Calculated properties

compound  method  remark  thermodynamic threshold (T = 0 K) [eV]
the gas-phase dissociative ionization e⁻ + W(NtBu)(NMe2)2 → W(NtBu)(NMe2) + NMe2⁺ (rearranged) + 2 e⁻  r2SCAN-D4//ωB97X-D3(BJ)  not checked against measurements; a ground state's spin is unsure  9.83